## Hf3SnC2 [P63/mmc], (10-12) surface
r²SCAN results
E_vac − EF: 3.7 eV

## Mg2Ag5Ga3 (11-1) surface [C2/c, #15]
r²SCAN results
E_vac − EF: 4.2 eV

## TbNb2Al4 (301) surface [I4/mmm, #139]
r²SCAN results
E_vac − EF: 3.8 eV

## ScSnO2 (0001) surface [R-3m, #166]
r2SCAN+rVV10 results
E_vac − EF: 3.1 eV

## YCo3B2 (30-31) surface [P6/mmm, #191], without spin polarization
RPBE results
E_vac − EF: 3.8 eV

## La5Al2 (010) surface [C2/c, #15]
r²SCAN results
E_vac − EF: 3.0 eV

## Li6Ba2Mg [C2/m], (11-2) surface
r2SCAN+rVV10 results
E_vac − EF: 2.7 eV

## C11b NbSi2 (101) surface
r²SCAN results
E_vac − EF: 4.8 eV
lab value: NbSi2 (P6222): work function = 4.19 eV (298 K)

## Pb4Sb3 (0001) surface [R-3m, #166]
r2SCAN+rVV10 results
E_vac − EF: 4.2 eV

## CaHf3N4 (01-15) surface [R-3m, #166]
r²SCAN results
E_vac − EF: 2.3 eV

## Sr2AlGe3 (101) surface [Pnma, #62]
r²SCAN results
E_vac − EF: 3.1 eV

## SrRh3P2 (11-3) surface [C2/m, #12]
r²SCAN results
E_vac − EF: 3.7 eV

## L12 ScRh3 (221) surface
r2SCAN+rVV10 results
E_vac − EF: 4.2 eV

## Y2Rh3Al (11-23) surface [R-3m, #166]
r2SCAN+rVV10 results
E_vac − EF: 3.7 eV

## K2Cu5Te5 (021) surface [Cmcm, #63]
r²SCAN results
E_vac − EF: 3.6 eV

## Tm4N3Se (01-18) surface [R-3m, #166]
r²SCAN results
E_vac − EF: 2.1 eV

## FeAl3 (111) surface [P42/mnm, #136], without spin polarization
r2SCAN+rVV10 results
E_vac − EF: 4.3 eV

## V3C (021) surface [Cmcm, #63]
r²SCAN results
E_vac − EF: 4.3 eV

## Ni2ZrGe (11-20) surface [P63/mmc, #194]
r²SCAN results
E_vac − EF: 4.4 eV

## CsCl-type RhZn (110) surface
r²SCAN results
E_vac − EF: 4.8 eV

## Sc6SiS4 (130) surface [Cmcm, #63]
r2SCAN+rVV10 results
E_vac − EF: 3.2 eV

## Nb3Al2N [P4132], (100) surface
r²SCAN results
E_vac − EF: 3.8 eV

## Zr2Ni2In (211) surface [P4/mbm, #127], without spin polarization
r²SCAN results
E_vac − EF: 3.9 eV

## Mg2Al7 (2-1-12) surface [P-31m, #162]
GGA-PBEsol results
E_vac − EF: 3.9 eV

## NbRhSi (111) surface [Pnma, #62]
r2SCAN+rVV10 results
E_vac − EF: 4.5 eV

## Sm5TlGa2 (001) surface [I4/mcm, #140]
r²SCAN results
E_vac − EF: 3.5 eV

## CeIrSi3 (100) surface [I4mm, #107]
r²SCAN results
E_vac − EF: 4.0 eV

## Ca2MnPd7P3 (100) surface [I-4m2, #119]
r²SCAN results
E_vac − EF: 4.1 eV

## Y2AlTe (010) surface [Cmcm, #63]
r²SCAN results
E_vac − EF: 3.6 eV

## Ta7Nb (101) surface [I4/mmm, #139]
r²SCAN results
E_vac − EF: 4.1 eV

## Ti5WC6 (131) surface [C2/m, #12]
r²SCAN results
E_vac − EF: 4.0 eV

## Zr3Ge [P42/n], (101) surface
r²SCAN results
E_vac − EF: 3.5 eV